Compound	System	Functional	Remark	Carbon 1s binding energy relative to that of C bonded to 3 H and one N in cyclopentadienyl tris(dimethylamino)hafnium vapour [eV]	Initial-state contribution to ΔEB(C 1s), referenced to the C site with one N and 3 H neighbors in Hf(C5H5)(NMe2)3(g) [eV]	Core-hole screening contribution to the C 1s BE shift (referenced to C with 3 H and one N as bonded neighbors in HfCp(NMe2)3 vapor) [eV]
(101) face of alpha-cristobalite SiO2 carrying 4.9 hydroxyls per square nanometre as single silanols	C atom (in C8H12HfNO2; bonded to 3 H and N; one of 2 alike) of the adsorbed product of the step O-Hf(C5H5)(NMe2)2* + HCOOH → O-Hf(C5H5)(NMe2)(O2CH)* + HNMe2 (earlier: HfCp(NMe2)3 binds at O-H and loses NMe2 as HNMe2), 0.61 nm⁻² coverage	r2SCAN ΔSCF on r2SCAN+rVV10 geometries	not checked against measurements; the product may have lower forms	0.13	0.54	-0.41